Simulation summary

| Formula | Space group | Case | Theory | Density of states within about 0.4 eV of the Fermi level [states/eV per atom] | Spin polarisation near the Fermi level [%] | Net spin moment of the cell [μB] | Largest spin moment on one atom [μB] |
|---|---|---|---|---|---|---|---|
| Co5Ir | P-62m | Fe on the Co site (Fe_Co) (next to 9 Co and 3 Ir), 1 in 30 | PBEsol | 1.269 | -7.12 | 48.18 | 2.058 |